Task: estimate the HSE06 on r²SCAN geometries result for a Zn atom (bonded to 3 O and 1 H; to 4 O without the defect; 1.91 Å from the defect) at an O vacancy holding two H (charge 0; as two H on metals; the missing O was bonded to 2 Ga and 1 Zn; nearest metals Ga at 1.9 Å, Zn at 2.1 Å, Ga at 2.2 Å, In at 3.4 Å and Ga at 3.7 Å) in amorphous InGaZnO4 of low density (5.24 g/cm³) (remark: such values missed their lab check; a learned potential made the glass).
Answer: ⁶⁷Zn quadrupolar coupling constant C_Q 35.2 MHz

Q: What does LAK on r²SCAN geometries give for a Zn atom (bonded to 4 O at 1.96 to 2.03 Å) in amorphous In-Zn oxide (In:Zn = 1:2) (defect-free, quenched sample 2) (remark: such values missed their lab check; a learned potential made the glass)?
A: The ⁶⁷Zn quadrupolar coupling constant C_Q is -10.6 MHz.

Task: estimate the HSE06 on r²SCAN geometries result for a Zn atom (bonded to 4 O at 1.97 to 2.06 Å) in amorphous ternary oxide containing indium and zinc in a mole ratio of 1 to 3 (defect-free, quenched sample 3) (remark: such values missed their lab check; a learned potential made the glass; the sign means little, as η is near 1).
Answer: ⁶⁷Zn quadrupolar coupling constant C_Q 19.0 MHz